According to r2SCAN with HSE06 band edges, the largely disordered Tc3Pb/amorphous alumina interface, interfacial oxygen 4.5 nm⁻² (remark: a learned potential made the glass; doubtful) has a hole Schottky barrier of 3.444 eV.
According to r2SCAN with HSE06 band edges, the crystalline CrMo/amorphous alumina interface, interfacial oxygen 2 nm⁻² (remark: a learned potential made the glass; doubtful) has a hole Schottky barrier of 4.179 eV.
According to r2SCAN with HSE06 band edges, the crystalline Nb3HfN4/amorphous alumina interface, interfacial oxygen 4.5 nm⁻² (remark: a learned potential made the glass; doubtful) has a hole Schottky barrier of 3.27 eV.
According to r2SCAN+rVV10 with HSE06 band edges, a film of platinum monogermanide (001) (Pnma) on bismuth oxyfluoride (001) (P4/nmm) (remark: this method failed a lab check: a barrier's change between two metals on one substrate) has a hole Schottky barrier of 3.84 eV.
At the r2SCAN with HSE06 band edges level, the crystalline Zr3MoN4/amorphous zirconia interface (remark: a learned potential made the glass; doubtful) shows a hole Schottky barrier of 4.268 eV.
At the r2SCAN with hybrid band edges level, the amorphous TbYO3–gallium nitride interface (remark: a learned potential made the glass; 4f levels left out) shows a hole barrier height of 1.069 eV.
According to r2SCAN with HSE06 band edges, crystalline Cu3Mo on amorphous Al2O3 with 2 O/nm² between them (remark: a learned potential made the glass; doubtful) has a hole Schottky barrier of 3.77 eV.
According to r2SCAN with hybrid band edges, the amorphous Al0.8Y0.2O1.29N0.14–4H-SiC interface (remark: a learned potential made the glass) has a hole barrier height of 2.022 eV.
According to r2SCAN with HSE06 band edges, Ru3Sr on amorphous SiO2 (remark: a learned potential made the glass; doubtful) has a hole Schottky barrier of 6.106 eV.
At the r2SCAN with HSE06 band edges level, the Ti3Ta/amorphous alumina interface (remark: a learned potential made the glass; doubtful) shows a hole Schottky barrier of 4.652 eV.
According to r2SCAN with HSE06 band edges, the Zr3Mn/amorphous hafnium silicate interface (remark: a learned potential made the glass; doubtful) has a hole Schottky barrier of 4.976 eV.
At the r2SCAN with HSE06 band edges level, the crystalline MoVN2/amorphous zirconia interface, interfacial oxygen 2 nm⁻² (remark: a learned potential made the glass; doubtful) shows a hole Schottky barrier of 3.512 eV.
At the r2SCAN with HSE06 band edges level, the crystalline Nb3MoC4/amorphous alumina interface, interfacial oxygen 2 nm⁻² (remark: a learned potential made the glass; doubtful) shows a hole Schottky barrier of 3.136 eV.
At the r2SCAN with HSE06 band edges level, epitaxial Lu2O3 on Si(111) (remark: this method failed its lab check) shows a hole barrier height of 1.72 eV and an IPE threshold of 3.25 eV.
According to r2SCAN with HSE06 band edges, largely disordered NiSc on amorphous ZrO2 (remark: a learned potential made the glass; doubtful) has a hole Schottky barrier of 4.231 eV.
At the r2SCAN with HSE06 band edges level, the crystalline Os3Pd/amorphous alumina interface, interfacial oxygen 2 nm⁻² (remark: a learned potential made the glass; doubtful) shows a hole Schottky barrier of 3.534 eV.
At the r2SCAN with HSE06 band edges level, crystalline HfNb on amorphous Al2O3 (remark: a learned potential made the glass; doubtful) shows a hole Schottky barrier of 4.976 eV.
At the r2SCAN with HSE06 band edges level, the crystalline iridium/amorphous alumina interface, interfacial oxygen 7 nm⁻² (remark: a learned potential made the glass; doubtful) shows a hole Schottky barrier of 2.225 eV.
At the r2SCAN with HSE06 band edges level, the W3Hf/amorphous silica interface (remark: a learned potential made the glass; doubtful) shows a hole Schottky barrier of 5.296 eV.
According to r2SCAN with HSE06 band edges, the crystalline Os3Nb/amorphous alumina interface (remark: a learned potential made the glass; doubtful) has a hole Schottky barrier of 3.785 eV.
According to r2SCAN with HSE06 band edges, the GaSi/amorphous hafnium silicate interface (remark: a learned potential made the glass; doubtful) has a hole Schottky barrier of 4.599 eV.
According to r2SCAN+rVV10 with HSE06 band edges, a film of chromium aluminum carbide (0001) (P63/mmc) on bismuth trifluoride (100) (Pnma) (remark: this method failed a lab check: a barrier's change between two metals on one substrate) has a hole Schottky barrier of 4.11 eV.
At the r2SCAN with HSE06 band edges level, Zn3Hf on amorphous Al2O3 (remark: a learned potential made the glass; doubtful) shows a hole Schottky barrier of 4.411 eV.
At the r2SCAN with HSE06 band edges level, the crystalline Nb3TiC4/amorphous hafnium oxide interface, interfacial oxygen 7 nm⁻² (remark: a learned potential made the glass; doubtful) shows a hole Schottky barrier of 3.834 eV.
At the r2SCAN with HSE06 band edges level, the crystalline ScZrC2/amorphous alumina interface (remark: a learned potential made the glass; doubtful) shows a hole Schottky barrier of 4.987 eV.
According to r2SCAN with hybrid band edges, the amorphous Ti0.6Y0.4O1.8–gallium nitride interface (remark: a learned potential made the glass) has a hole barrier height of 0.899 eV.
At the r2SCAN with HSE06 band edges level, the largely disordered lead/amorphous hafnium oxide interface, interfacial oxygen 4.5 nm⁻² (remark: a learned potential made the glass; doubtful) shows a hole Schottky barrier of 3.245 eV.
According to r2SCAN with HSE06 band edges, the crystalline PdRu/amorphous hafnium silicate interface (remark: a learned potential made the glass; doubtful) has a hole Schottky barrier of 3.782 eV.
At the r2SCAN with HSE06 band edges level, the largely disordered Ru3Lu/amorphous zirconia interface, interfacial oxygen 4.5 nm⁻² (remark: a learned potential made the glass; doubtful) shows a hole Schottky barrier of 3.729 eV.
According to r2SCAN with hybrid band edges, the amorphous La0.7Si0.3ON0.43–gallium nitride interface (remark: a learned potential made the glass) has a hole barrier height of -0.771 eV.
At the r2SCAN with HSE06 band edges level, the Al3Ir/amorphous zirconia interface (remark: a learned potential made the glass; doubtful) shows a hole Schottky barrier of 4.255 eV.
At the r2SCAN with HSE06 band edges level, the NiRu/amorphous hafnium oxide interface (remark: a learned potential made the glass; doubtful) shows a hole Schottky barrier of 3.494 eV.